Relaxed structures from a DFT study of interstitial B at the coincidence interface of B20 CoSi(001) with O-terminated α-quartz SiO2(0001)

They can include metastable forms and reference structures, such as a clean host or a free molecule. Learned potentials proposed many of the starting structures, and made any amorphous part.

A slab (BCo81O84Si116, net moment 18.9 μB), relaxed in r2SCAN with the first 53 atoms held:
282
Lattice="8.7644 0 0 -4.3822 17.5288 0 0 0 35.24" pbc="T T F"
Si 1.779 1.91 15.223
Si 1.935 6.838 15.227
Si 5.923 9.866 15.174
Si 1.665 12.05 15.224
Si -2.712 14.77 15.237
Si 5.79 0.029 15.268
Si 5.902 5.007 15.296
O 5.599 11.293 15.894
O 2.257 5.487 15.989
O 2.32 0.68 16.086
O -2.026 13.551 16.119
O 5.605 1.396 16.151
O 0.958 2.953 16.174
O -3.425 15.816 16.23
O 1.158 16.252 16.186
O 5.63 6.295 16.271
O 6.083 8.739 16.335
O 1.351 13.187 16.349
O 1.503 8 16.36
O 1.635 10.843 16.373
O 6.093 3.86 16.478
Si -2.283 12.115 17.011
Si 5.41 2.585 17.376
Si 5.689 7.503 17.513
Co 2.191 9.478 17.699
Si 1.246 11.928 17.727
Si 1.324 3.064 17.773
Si 1.353 16.142 17.834
Si -3.097 16.15 17.826
Co 2.169 0.791 17.932
Co 6.529 5.221 17.875
Co 2.159 5.287 17.875
Si 1.224 7.343 17.906
Co -2.199 9.685 18.043
Co 2.145 14.01 18.05
Co 6.538 0.801 18.093
Co -2.212 14.024 18.121
Si -0.047 0.686 18.599
Si -0.047 5.081 18.567
Si -0.059 9.455 18.641
Si 4.325 13.792 18.649
Co 3.506 2.916 18.703
Si 4.292 5.077 18.677
Si 4.324 9.534 18.676
Co -0.844 11.763 18.687
Si 4.316 0.619 18.761
Co 7.871 2.94 18.836
Co -0.959 7.318 18.767
Co 3.523 7.393 18.766
Si -0.055 13.936 18.759
Co 3.342 11.687 18.855
Co -0.933 16.084 18.909
Co 3.48 16.097 18.883
O 3.842 3.49 6.537
O -0.763 5.768 6.504
O 3.689 8.117 6.612
O -0.446 11.117 6.56
O -0.393 16.169 6.606
O 7.132 1.282 6.723
O 3.473 12.95 6.712
O 6.387 2.271 7.749
O 1.08 4.444 7.754
O 1.139 9.522 7.785
O 2.356 15.031 7.896
O 2.38 5.023 8.035
Si -0.19 5.53 7.994
O 1.04 14.418 8.016
Si 3.524 3.78 8.1
Si 3.524 8.789 8.071
O 2.447 10.085 8.075
Si -0.081 10.649 8.06
Si 3.442 13.761 8.105
Si -0.117 15.637 8.099
Si 7.636 1.363 8.262
O 4.829 14.462 8.54
O 0.285 1.996 8.621
O 4.854 9.467 8.679
O 0.424 6.81 8.758
O -1.326 9.938 8.794
O -1.361 14.912 8.826
O 2.884 2.527 8.908
O 4.75 4.411 8.938
O 7.407 4.907 8.923
O 2.999 7.632 9.075
O 0.457 11.796 9.057
O 0.416 16.816 9.071
O 7.341 0.172 9.295
O 2.977 12.816 9.332
Si 6.135 9.559 9.648
Si -2.729 14.594 9.6
Si 1.5 2.195 9.671
Si 6.109 4.522 9.796
Si 1.609 7.196 9.773
Si 1.656 12.221 10.036
Si 1.652 17.111 10.053
O 6.427 8.146 10.384
O -2.521 13.219 10.43
O 1.637 0.837 10.511
O 6.428 3.104 10.525
O 1.099 8.46 10.645
O 1.169 3.406 10.688
O -3.098 15.751 10.665
O 1.892 5.973 10.788
O 5.813 10.651 10.804
O 2.117 15.766 10.814
O 2.126 10.933 10.895
O 5.863 5.636 10.951
O 5.539 0.687 11.129
O 1.072 13.332 11.067
Si -2.838 12.087 11.517
Si -2.987 17.12 11.493
Si 1.471 4.671 11.627
Si 6.084 7.11 11.56
Si 1.509 9.649 11.632
Si 5.984 2.116 11.729
Si 1.545 14.664 11.841
O 4.736 7.593 12.316
O 4.553 12.427 12.311
O 0.134 10.052 12.372
O 4.406 17.281 12.363
O 4.735 2.749 12.52
O 0.103 4.932 12.456
O -1.695 17.078 12.461
O 2.694 4.413 12.646
O -1.656 12.008 12.639
O 0.275 15.274 12.616
O 7.243 1.902 12.726
O -1.48 7.048 12.663
O 2.62 9.181 12.699
O 2.723 14.292 12.889
Si 8.182 0.796 13.449
Si 3.84 8.4 13.373
Si -0.637 11.012 13.386
Si -0.649 16.324 13.413
Si 3.78 3.596 13.492
Si -0.537 6.007 13.468
Si 3.833 13.283 13.465
O 0.702 1.518 14.086
O 0.284 17.454 14.11
O 0.656 6.79 14.221
O 4.749 9.493 14.164
O 0.44 11.907 14.206
O 4.72 4.654 14.304
O 4.942 14.137 14.267
O -1.428 10.051 14.431
O 3.053 2.634 14.542
O 3.242 7.379 14.458
O 3.067 12.247 14.476
O -1.493 15.45 14.474
O 7.267 0.055 14.584
O 7.303 5.211 14.552
Co 1.248 2.031 20.025
Si 6.473 4.246 20.008
Si 2.144 4.276 20.018
Co 5.619 6.394 20.033
Si 2.136 8.649 20.028
Co 1.224 10.752 19.994
Co 5.617 2.048 20.089
Co 1.254 6.405 20.053
Si 6.482 8.626 20.069
Co 5.628 10.806 20.116
Si -2.285 12.991 20.098
Si 2.113 13.037 20.115
Co -3.164 15.185 20.12
Si -2.282 17.413 20.116
Si 2.129 17.414 20.126
Co 1.24 15.191 20.17
Si 3.472 2.076 20.887
Si 7.87 2.069 20.904
Co 4.369 4.193 20.946
Si -0.893 6.437 20.858
Si 3.488 6.445 20.875
Si -0.91 10.83 20.862
Si 3.492 10.824 20.913
Si 3.494 15.202 20.943
Co 0.018 4.185 20.965
Co 0.01 8.586 20.966
Co 4.385 8.581 20.975
Co 0.015 12.947 21.002
Co 4.362 12.947 21.035
Si -0.914 15.206 20.969
Co 0.008 17.353 21.045
Co 4.372 17.354 21.039
Co 2.171 5.111 22.218
Co 6.56 5.108 22.181
Co -2.207 9.497 22.227
Co 2.183 9.524 22.212
Co 2.158 0.758 22.252
Co 6.565 0.76 22.27
Si 1.298 2.879 22.307
Si 5.657 2.888 22.295
Si 1.308 7.247 22.264
Si 5.693 7.247 22.275
Si 1.3 11.637 22.315
Si 5.708 11.642 22.332
Co -2.203 13.877 22.269
Co 2.201 13.891 22.282
Si -3.088 16.02 22.342
Si 1.297 16.034 22.374
Si -0.082 5.078 23.083
Si 4.303 5.068 23.089
Co -0.941 7.309 23.125
Co 3.45 7.302 23.124
Si 4.333 9.448 23.118
Si -0.085 9.47 23.099
Si -0.063 13.841 23.134
Si -0.086 0.69 23.17
Si 4.267 0.704 23.17
Co 3.429 2.928 23.179
Co 7.779 2.945 23.166
Co -0.922 11.68 23.18
Co 3.424 11.707 23.193
Si 4.333 13.826 23.17
Co -0.96 16.123 23.192
Co 3.415 16.073 23.219
Co 5.587 2.002 24.432
Co 1.233 6.379 24.399
Co 5.626 6.372 24.411
Si 2.158 8.607 24.43
Co 1.294 10.731 24.423
Co 1.208 2.015 24.47
Si 2.1 4.238 24.49
Si 6.491 4.261 24.524
Si 6.528 8.613 24.503
Co 5.65 10.752 24.46
Co -3.135 15.143 24.47
Co 1.313 15.126 24.475
Si -2.216 12.986 24.562
Si -2.307 17.372 24.622
Si 2.091 17.366 24.64
Si 2.172 12.971 24.682
Si -0.945 15.152 25.19
Si 7.837 2.064 25.32
Co -0.043 4.226 25.326
Co 4.357 4.228 25.343
Si 3.513 6.446 25.305
Si -0.881 6.455 25.311
Co 4.407 8.539 25.335
Co 0.003 8.599 25.279
Co -0.011 13.027 25.322
Si 3.459 2.083 25.362
Si 3.534 10.818 25.354
Si -0.764 10.865 25.444
Co 4.437 12.927 25.391
Si 3.568 15.105 25.417
Co 4.294 17.362 25.359
Co -0.064 17.363 25.49
Co 2.26 9.429 26.536
Co 2.142 5.171 26.564
Co 6.542 5.2 26.621
Si 1.309 7.342 26.604
Co -2.148 9.496 26.605
Co 2.07 0.835 26.687
Co 6.357 0.981 26.68
Co -2.1 13.852 26.744
Si 1.189 2.965 26.861
Si 5.669 7.301 26.947
Co 1.194 11.499 26.863
Si 5.788 11.581 26.907
Co 2.298 13.733 26.948
Si 5.575 3.098 27.002
Co 0.333 15.15 26.954
Co 2.519 16.235 27.042
Co -3.65 16.003 27.341
Si -1.393 16.389 27.439
Si 8.533 0.717 27.45
Co 7.79 2.967 27.45
Co 3.355 3.129 27.493
Si 4.292 5.21 27.529
Co 3.407 7.312 27.487
Co -0.824 7.352 27.495
Si 4.398 9.422 27.523
Si -0.013 9.503 27.514
Co 3.543 11.546 27.498
B 0.761 16.969 27.512
Si -0.105 5.067 27.584
Si -0.146 13.079 27.616
Si 4.591 13.588 27.613
Si 4.146 1.108 27.736
Si 1.512 6.398 28.734
Si 2.029 10.342 28.736
Si 3.294 15.176 28.79

A slab (BCo81O84Si116, net moment 18.2 μB), relaxed in r2SCAN with the first 53 atoms held:
282
Lattice="8.7644 0 0 -4.3822 17.5288 0 0 0 35.24" pbc="T T F"
Si 1.779 1.91 15.223
Si 1.935 6.838 15.227
Si 5.923 9.866 15.174
Si 1.665 12.05 15.224
Si -2.712 14.77 15.237
Si 5.79 0.029 15.268
Si 5.902 5.007 15.296
O 5.599 11.293 15.894
O 2.257 5.487 15.989
O 2.32 0.68 16.086
O -2.026 13.551 16.119
O 5.605 1.396 16.151
O 0.958 2.953 16.174
O -3.425 15.816 16.23
O 1.158 16.252 16.186
O 5.63 6.295 16.271
O 6.083 8.739 16.335
O 1.351 13.187 16.349
O 1.503 8 16.36
O 1.635 10.843 16.373
O 6.093 3.86 16.478
Si -2.283 12.115 17.011
Si 5.41 2.585 17.376
Si 5.689 7.503 17.513
Co 2.191 9.478 17.699
Si 1.246 11.928 17.727
Si 1.324 3.064 17.773
Si 1.353 16.142 17.834
Si -3.097 16.15 17.826
Co 2.169 0.791 17.932
Co 6.529 5.221 17.875
Co 2.159 5.287 17.875
Si 1.224 7.343 17.906
Co -2.199 9.685 18.043
Co 2.145 14.01 18.05
Co 6.538 0.801 18.093
Co -2.212 14.024 18.121
Si -0.047 0.686 18.599
Si -0.047 5.081 18.567
Si -0.059 9.455 18.641
Si 4.325 13.792 18.649
Co 3.506 2.916 18.703
Si 4.292 5.077 18.677
Si 4.324 9.534 18.676
Co -0.844 11.763 18.687
Si 4.316 0.619 18.761
Co 7.871 2.94 18.836
Co -0.959 7.318 18.767
Co 3.523 7.393 18.766
Si -0.055 13.936 18.759
Co 3.342 11.687 18.855
Co -0.933 16.084 18.909
Co 3.48 16.097 18.883
O 3.844 3.489 6.537
O -0.762 5.768 6.501
O 3.689 8.129 6.607
O -0.452 11.116 6.557
O -0.417 16.078 6.573
O 7.138 1.266 6.73
O 3.513 12.849 6.782
O 1.087 4.449 7.746
O 6.395 2.263 7.751
O 1.148 9.535 7.784
O 1.082 14.44 7.925
O 2.404 15.054 7.933
O 2.386 5.026 8.037
Si -0.185 5.531 7.99
Si 3.53 3.783 8.1
Si 3.53 8.799 8.069
O 2.454 10.097 8.08
Si -0.075 10.658 8.057
Si 3.464 13.757 8.113
Si -0.101 15.623 8.086
Si 7.647 1.363 8.267
O 4.851 14.469 8.533
O 0.298 1.998 8.615
O 4.864 9.467 8.676
O 0.428 6.812 8.754
O -1.315 9.948 8.801
O -1.336 14.915 8.841
O 2.892 2.53 8.911
O 4.757 4.416 8.935
O 7.414 4.906 8.921
O 0.466 11.813 9.043
O 0.446 16.805 9.044
O 3.001 7.639 9.068
O 7.359 0.179 9.311
O 2.983 12.823 9.345
Si 6.142 9.565 9.648
Si -2.715 14.599 9.602
Si 1.507 2.202 9.672
Si 6.115 4.525 9.795
Si 1.612 7.202 9.768
Si 1.656 12.227 10.037
Si 1.662 17.111 10.048
O 6.434 8.154 10.387
O -2.514 13.228 10.437
O 1.639 0.848 10.52
O 6.431 3.107 10.525
O 1.101 8.465 10.639
O 1.171 3.418 10.681
O -3.091 15.761 10.657
O 1.897 5.983 10.788
O 5.813 10.658 10.8
O 2.12 15.774 10.826
O 5.87 5.641 10.947
O 2.117 10.939 10.899
O 5.528 0.691 11.111
O 1.067 13.343 11.061
Si -2.836 12.091 11.518
Si -2.984 17.125 11.494
Si 1.474 4.679 11.625
Si 6.087 7.114 11.56
Si 1.507 9.65 11.632
Si 5.98 2.114 11.722
Si 1.545 14.668 11.845
O 4.736 7.595 12.313
O 4.553 12.428 12.31
O 0.131 10.047 12.373
O 4.409 17.277 12.366
O 4.734 2.75 12.514
O 0.105 4.938 12.453
O -1.692 17.08 12.462
O 2.696 4.418 12.643
O -1.655 12.007 12.641
O 0.274 15.273 12.62
O 7.238 1.892 12.72
O -1.481 7.051 12.666
O 2.621 9.183 12.697
O 2.72 14.288 12.892
Si 8.181 0.794 13.449
Si 3.84 8.401 13.371
Si -0.637 11.011 13.387
Si -0.65 16.326 13.416
Si 3.78 3.597 13.489
Si -0.537 6.008 13.468
Si 3.833 13.282 13.467
O 0.699 1.521 14.086
O 0.285 17.456 14.109
O 0.655 6.791 14.223
O 4.75 9.492 14.162
O 0.442 11.906 14.204
O 4.721 4.653 14.303
O 4.942 14.136 14.266
O -1.427 10.051 14.434
O 3.05 2.637 14.537
O 3.241 7.379 14.456
O 3.068 12.245 14.478
O -1.494 15.451 14.475
O 7.267 0.054 14.586
O 7.304 5.21 14.551
Co 1.252 2.036 20.033
Si 6.474 4.244 20.016
Si 2.144 4.275 20.026
Co 5.614 6.385 20.039
Si 2.134 8.646 20.03
Co 1.226 10.75 19.983
Co 5.621 2.047 20.093
Co 1.246 6.4 20.06
Si 6.473 8.619 20.061
Co 5.626 10.807 20.106
Si -2.28 12.992 20.091
Si 2.115 13.043 20.109
Co -3.16 15.187 20.121
Si -2.275 17.424 20.113
Si 2.133 17.414 20.132
Co 1.238 15.196 20.167
Si -0.911 10.829 20.846
Si 3.474 2.073 20.896
Si 7.873 2.069 20.909
Si -0.904 6.433 20.863
Si 3.486 6.447 20.883
Si 3.487 10.821 20.911
Si 3.494 15.212 20.943
Co 0.018 4.188 20.981
Co 4.369 4.191 20.955
Co -0.007 8.577 20.954
Co 4.386 8.579 20.965
Co 0.017 12.946 20.991
Co 4.372 12.962 21.007
Si -0.909 15.212 20.969
Co 4.379 17.358 21.042
Co 0.011 17.356 21.051
Co 2.165 5.119 22.224
Co 6.551 5.112 22.193
Co -2.204 9.495 22.207
Co 2.157 9.504 22.2
Co 2.162 0.76 22.267
Co 6.569 0.761 22.283
Si 1.301 2.881 22.322
Si 5.656 2.888 22.305
Si 5.676 7.245 22.279
Si 1.298 7.255 22.272
Si 1.31 11.631 22.288
Si 5.7 11.644 22.307
Co -2.207 13.879 22.263
Co 2.199 13.894 22.269
Si -3.083 16.024 22.351
Si 1.301 16.035 22.375
Si -0.083 5.09 23.098
Si 4.295 5.077 23.103
Co -0.953 7.315 23.125
Co 3.431 7.314 23.141
Si -0.08 9.467 23.083
Si 4.309 9.455 23.087
Co 3.451 11.703 23.146
Si -0.058 13.836 23.121
Si -0.072 0.693 23.182
Si 4.266 0.688 23.19
Co 3.426 2.937 23.195
Co 7.78 2.953 23.169
Co -0.925 11.697 23.151
Si 4.342 13.835 23.153
Co -0.964 16.095 23.205
Co 3.429 16.072 23.212
Co 5.587 2.007 24.436
Co 1.231 6.404 24.423
Co 5.608 6.384 24.43
Si 2.111 8.658 24.429
Co 5.639 10.746 24.417
Co 1.24 10.8 24.416
Co 1.235 2.021 24.484
Si 2.106 4.257 24.528
Si 6.486 4.266 24.53
Si 6.495 8.608 24.477
Si 2.177 12.977 24.538
Co -3.129 15.14 24.498
Co 1.294 15.101 24.471
Si -2.221 12.984 24.553
Si -2.288 17.368 24.64
Si 2.098 17.377 24.614
Si -0.894 15.108 25.222
Si 7.862 2.097 25.31
Co -0.029 4.248 25.344
Si -0.893 6.474 25.312
Si 3.484 6.469 25.316
Co -0.048 8.638 25.288
Co 4.359 8.57 25.34
Si -0.865 10.837 25.323
Si 3.54 10.83 25.289
Co 0.028 12.92 25.347
Si 3.454 2.077 25.366
Co 4.346 4.247 25.363
Co 4.436 12.931 25.367
Si 3.542 15.104 25.41
Co 4.302 17.373 25.379
Co -0.036 17.322 25.489
B 1.538 11.661 26.448
Co 2.123 9.615 26.494
Co 2.148 5.222 26.637
Co 6.523 5.213 26.619
Si 1.28 7.42 26.591
Co -2.181 9.506 26.569
Co 2.147 0.767 26.741
Co 6.469 0.978 26.657
Co 2.179 13.654 26.748
Co -2.151 13.847 26.765
Co 2.181 16.237 26.776
Si 1.238 2.967 26.911
Si 5.635 7.3 26.901
Si 5.757 11.62 26.899
Si 5.606 3.079 27.011
Co 0.235 14.999 27.132
Co -3.913 15.986 27.343
Si -0.121 0.833 27.445
Co 7.816 2.998 27.446
Si 4.496 9.519 27.429
Co 3.461 11.544 27.442
Si -1.601 16.227 27.38
Si 4.358 0.921 27.519
Co 3.412 3.04 27.483
Si 4.277 5.205 27.544
Co -0.85 7.348 27.504
Si -0.121 5.071 27.578
Co 3.321 7.462 27.582
Si -0.186 9.509 27.625
Si -0.221 12.782 27.621
Si 4.434 13.601 27.605
Co 1.117 11.118 28.277
Si 2.79 15.093 28.576
Si 1.332 6.537 28.752
Si 2.612 9.498 28.786
